crystal	case	theory	result
gas-phase reaction CoCp(CO) + Si(OH)(CH3)(OSiH3)2 → CoH(OSi(CH3)(OSiH3)2)Cp(CO)	second reactant: a molecular model of a silanol beside a methyl; surface modeled: a low-k organosilicate	ωB97X-D3(BJ)	Co Hirshfeld charge (first reactant) 0.15 e; reacting H-O bond distance in reactant 2 0.96 Å; BO_Mayer(H–O) of the reacting bond in reactant 2 0.93
the gas-phase oxidative addition Co(CH2CHCH2)(CO)2 + NH3 → CoH(CH2CHCH2)(NH2)(CO)2	-	ωB97X-D3(BJ)	Co Hirshfeld charge (first reactant) -0.01 e; reacting N-H bond distance in reactant 2 1.01 Å; BO_Mayer(N–H) of the reacting bond in reactant 2 1.00; Hirshfeld atomic charge q(N) in the second reactant -0.33 e
gas-phase oxidative addition CoCp(CO) + SiH2Cl2 → Co(SiH2Cl)CpCl(CO)	-	ωB97X-D3(BJ)	Co Hirshfeld charge (first reactant) 0.15 e; reacting Si-Cl bond distance in reactant 2 2.04 Å; BO_Mayer(Si–Cl) of the reacting bond in reactant 2 1.18; Hirshfeld atomic charge q(Si) in the second reactant 0.35 e